First-principles data

Within WC, ordered CaS₀.₅Se₀.₅ in R3̄m is found to have a mean atomic volume of 23.9 A^3/atom.